compound  space group  functional  remark  result
CsRbGeO$_2$S  C2/m  r2SCAN shifted to the HSE06 gap  -  photon energy at which the direct absorption coefficient reaches 1 μm⁻¹ 4.46 eV; calculated optical absorption onset relative to E$_g$ 0.36 eV; photon energy at which the direct absorption coefficient reaches 10 μm⁻¹ 5.49 eV; absorption coefficient at 589 nm from direct transitions 0.00 per μm; η$_{max}$ of an ideal 0.5 μm thick solar cell (direct transitions only) 0.0 %
TiNb$_3$O$_2$Cl$_7$  C2/c  r2SCAN+U  -  calculated energy band gap 1.06 eV
HoPdIn  P$\bar{6}$2m  DFT-r2SCAN  -  Ho 5d PDOS at E$_F$ (states/eV/Ho atom) 1.05; Pd 4d PDOS at E$_F$ (states/eV/Pd atom) 0.18; In 5s PDOS at E$_F$ (states/eV/In atom) 0.028; In 5p PDOS at E$_F$ (states/eV/In atom) 0.78
MnAuSb  F-43m  DFT-r2SCAN  -  electronic density of states at the Fermi level N(E$_F$) 0.33 per eV per atom
Na$_3$TmBi$_2$S$_6$  C2/m  DFT-r2SCAN  4f levels left out  E$_{hull}$ 2 meV atom⁻¹; ρ 5.05 g/cm^3; formation energy with SOC -1.251 eV per atom
FeAm$_2$SbO$_7$  Imma  r2SCAN+U  -  m$_e$* 5.00 m_e
SeS  Fddd  r2SCAN+rVV10  -  E$_{form}$ 0.13 eV per atom
Cs2US4  I4/mmm, #139  r2SCAN+rVV10  -  shortest U–S distance 2.45 Å; shortest Cs–S distance 3.56 Å